First-principles data

Calculations on In0.5625Al0.4375Sb/In0.125Ga0.875Sb on AlSb(001) with HSE06 + spin-orbit coupling yield a conduction band offset E_c(In0.125Ga0.875Sb) − E_c(In0.5625Al0.4375Sb) of -0.467 eV, a valence band offset E_v(In0.5625Al0.4375Sb) − E_v(In0.125Ga0.875Sb) of -0.075 eV, a computed bandgap of In0.5625Al0.4375Sb of 0.953 eV and a computed bandgap of In0.125Ga0.875Sb of 0.411 eV.

Calculations on the In0.3125Ga0.6875P–Al0.75Ga0.25As heterointerface on GaAs(001) with HSE06 + spin-orbit coupling yield a conduction band offset E_c(Al0.75Ga0.25As) − E_c(In0.3125Ga0.6875P) of -0.002 eV, a valence band offset E_v(In0.3125Ga0.6875P) − E_v(Al0.75Ga0.25As) of 0.002 eV, a computed bandgap of In0.3125Ga0.6875P of 1.960 eV and a computed bandgap of Al0.75Ga0.25As of 1.961 eV.

With r2SCAN with hybrid band edges, we obtain for amorphous Mg0.6La0.4O1.2 on monolayer MoSe2 (remark: a learned potential made the glass; this method failed its lab check) a conduction band offset E_c(Mg0.6La0.4O1.2) − E_c(MoSe2) of 3.105 eV and a valence band offset E_v(MoSe2) − E_v(Mg0.6La0.4O1.2) of 0.489 eV.

Calculations on Y2MoO6(010) with a Ni3B(011) overlayer with r2SCAN+rVV10 with HSE06 band edges (remark: this method failed a lab check: a barrier's change between two metals on one substrate) yield an n-type Schottky barrier height of 0.42 eV and a p-type Schottky barrier height of 2.92 eV.

Calculations on Re(0001) on SiO2(0001) (quartz structure) with r2SCAN+rVV10 (remark: this method failed a lab check: a work of adhesion's change between two substrates) yield a work of separation (WoS) of 0.34 J/m², a W_ad (capped at 2γ_metal) of 0.34 J/m² and a wetting angle of 153 °.

Calculations on Si(110) deposited on CdTe(110) with r2SCAN+rVV10 with HSE06 band edges yield a valence band offset E_v(Si) − E_v(CdTe) of 0.84 eV and a conduction band offset E_c(Si) − E_c(CdTe) of 0.66 eV. When the interface of Si with CdTe is measured, the valence band offset is 0.75 eV (in size, amorphous Si on cleaved CdTe, photoemission) and the conduction band offset is 0.42 eV (Si's edge is the higher, amorphous Si on cleaved CdTe, photoemission).

Calculations on the InAs0.75P0.25–In0.5Al0.5As0.875P0.125 heterointerface on InP(001) with HSE06 + spin-orbit coupling yield a conduction band offset E_c(In0.5Al0.5As0.875P0.125) − E_c(InAs0.75P0.25) of 0.624 eV, a valence band offset E_v(InAs0.75P0.25) − E_v(In0.5Al0.5As0.875P0.125) of 0.312 eV, a computed bandgap of InAs0.75P0.25 of 0.570 eV and a computed bandgap of In0.5Al0.5As0.875P0.125 of 1.506 eV.

Calculations on Ag2BaGeS4(001) deposited on Xe(100) with r2SCAN+rVV10 with HSE06 band edges yield a valence band offset E_v(Ag2BaGeS4) − E_v(Xe) of 2.76 eV and a conduction band offset E_c(Ag2BaGeS4) − E_c(Xe) of -2.58 eV.

With r2SCAN meta-GGA, we obtain for the crystalline Re/a-Al2O3 interface, with 2 interfacial O atoms per nm² (remark: a learned potential made the glass; this method failed its lab check) an EWF of 4.666 eV.

Calculations on amorphous Al0.9Si0.1O0.34N0.8 on GaN with r2SCAN with hybrid band edges (remark: a learned potential made the glass) yield a valence band offset E_v(GaN) − E_v(Al0.9Si0.1O0.34N0.8) of -0.315 eV.

Calculations on TbPO4(100) deposited on BaTe2(101) with r2SCAN+rVV10 with HSE06 band edges (remark: 4f levels left out) yield a valence band offset E_v(TbPO4) − E_v(BaTe2) of -3.80 eV and a conduction band offset E_c(TbPO4) − E_c(BaTe2) of 3.03 eV.

Calculations on the crystalline Nb3W/a-HfO2 interface, with 2 interfacial O atoms per nm² with r2SCAN meta-GGA (remark: a learned potential made the glass; this method failed its lab check) yield an EWF of 3.841 eV.

Calculations on the Mo3Ni/a-HfO2 interface with r2SCAN meta-GGA (remark: a learned potential made the glass; this method failed a lab check: effective work function on HfO₂) yield an EWF of 3.989 eV.

Calculations on ScN(100) deposited on AlN(10-10) with r2SCAN+rVV10 with HSE06 band edges yield a valence band offset E_v(ScN) − E_v(AlN) of 1.85 eV and a conduction band offset E_c(ScN) − E_c(AlN) of -2.87 eV.

Calculations on Y2BiO2(001) on MgSe(100) with r2SCAN+rVV10 (remark: this method failed a lab check: work of separation) yield a work of interfacial separation of 1.17 J/m².

Calculations on amorphous Lu0.7Hf0.3O1.2N0.3 on GaN with dielectric-dependent PBE0 (remark: a learned potential made the glass) yield a computed E_g of the dielectric of 4.432 eV.

Calculations on Ru(0001) on CaS(100) with r2SCAN+rVV10 (remark: this method failed a lab check: work of separation) yield a work of interfacial separation of 1.36 J/m².

With r2SCAN+rVV10, we obtain for Sb2Te2Se(0001) on YOF(0001) a work of interfacial separation of 0.24 J/m², a d_min (film–substrate) of 3.18 Å and an interface dipole (ID) of 0.05 eV.

With r2SCAN+rVV10 with HSE06 band edges, we obtain for Fm-3m Co2MnAl(110) on F-43m BAs(110) (remark: this method failed a lab check: a barrier's change between two metals on one substrate) an n-type Schottky barrier height of 1.22 eV and a p-type Schottky barrier height of 0.54 eV.

With r2SCAN meta-GGA, we obtain for the ZrSi2/diamond(001) interface an interface energy E_int of 3.26 J/m².

With r2SCAN+rVV10 with HSE06 band edges, we obtain for Li2CeP2(0001) deposited on SiO2(001) (P41212) a valence band offset E_v(Li2CeP2) − E_v(SiO2) of 3.81 eV and a conduction band offset E_c(Li2CeP2) − E_c(SiO2) of -2.31 eV.

Calculations on Zn(0001) on Hf5Te4(110) with r2SCAN+rVV10 yield a work of interfacial separation of 0.96 J/m², a d_min (film–substrate) of 2.85 Å and a CPD of 0.76 eV.

With r2SCAN+rVV10, we obtain for monoclinic Ga2O3(100) on ZnSnAs2(100) a work of interfacial separation of 0.49 J/m², a d_min (film–substrate) of 2.13 Å and an interface dipole (ID) of 0.34 eV.

Calculations on Os(0001) in contact with C(110) (diamond type) with r2SCAN+rVV10 (remark: this method failed its lab check) yield a work of separation (WoS) of 5.16 J/m², a W_ad (capped at 2γ_metal) of 5.16 J/m² and a wetting angle of 65 °.